According to DFT-r2SCAN, Ba3NTe in P6_3/mmc, no. 194 has a formation energy from the elements of -1.11 eV per atom.